Cd4MgTe5 (I-4m2) by r2SCAN+rVV10 → κ_lat along the a axis at room temperature from the phonon Boltzmann equation in r2SCAN 3.77 W/m·K, κ_L along b at room temperature (r2SCAN, phonon BTE) 3.77 W/m·K, c-axis phonon thermal conductivity κ_ph at room temperature (Boltzmann transport equation, r²SCAN meta-GGA) 3.02 W/m·K, phonon mean free path at which the normalized cumulative κ_L reaches 0.5 (BTE with r2SCAN, T = 300 K) 125.8 nm, directionally averaged lattice thermal conductivity κ_l at room temperature for a monoisotopic composition (Peierls–Boltzmann equation, r2SCAN) 3.57 W/m·K, relative weight of four-phonon processes in the scattering of heat-conducting phonons at room temperature (r2SCAN Boltzmann transport) 31.4 %